DFT results

Calculations on Co at the coincidence interface of Ru(0001) with Al-terminated α-Al2O3(0001) (most stable site, one solute atom per 0.76 nm², matched at 3:1 surface cells, rotated by 30°, Al2O3 strained by -1.6% and -1.6%) with r²SCAN (remark: an idealized interface, with no sites tried inside the Al2O3) yield a r_min(Co–O) measured from the solute of 2.41 Å, a r_min(Co–Al) measured from the solute of 2.52 Å, a r_min(Co–Ru) measured from the solute of 2.53 Å, an on-site moment of the Co solute by Hirshfeld population analysis of 1.73 μ_B and a Co solute Voronoi volume of 13.1 Å^3.
With r²SCAN, we obtain for cobalt segregated at the Ru(0001)∥O-terminated α-quartz SiO2(0001) coincidence interface (preferred site, area per solute 0.82 nm², surface cell ratio 13:4, relative rotation 13.9°, residual SiO2 strain -0.9% / -0.9%) (remark: an idealized interface, with no sites tried inside the SiO2) a r_min(Co–O) measured from the solute of 1.99 Å, a r_min(Co–Ru) measured from the solute of 2.51 Å, a r_min(Co–Si) measured from the solute of 2.64 Å, a Bader charge of the Co solute of 0.56 e, an on-site moment of the Co solute by Hirshfeld population analysis of 1.97 μ_B and a Co solute Voronoi volume of 12.1 Å^3.